When ScCu5 (F-43m) is calculated with OFR2 (remark: doubtful: it includes the strain energy of another functional's geometry), the formation energy from the elements is -0.17 eV atom⁻¹. We ran r2SCAN+D3(BJ) on Ta2MoWSe8 (Pm) and found that its formation energy from the elements is -0.79 eV atom⁻¹. We ran TM on tetragonal Sr4Au2O (No. 139) (remark: doubtful: it includes the strain energy of another functional's geometry) and found that its formation energy from the elements is -1.09 eV atom⁻¹. We ran PET-OMat-S (machine-learned potential) on hexagonal ScIrGa (No. 189) and found that its formation energy from the elements is -0.83 eV atom⁻¹.